Computed values

| formula | case | method | remark | E_slab+ads − E_slab − E_ads,free [eV] |
|---|---|---|---|---|
| Al(NMe2)3 adsorbed on α-quartz SiO2(0001) with 9.7 geminal silanols per nm² | coverage 0.70 × 10¹⁴ cm⁻², molecular state | r²SCAN+rVV10 | this method missed its lab check; counts from the monomer, though the vapour can be largely dimers; at best metastable, as a reacted form is lower in r2SCAN+rVV10 | -0.39 |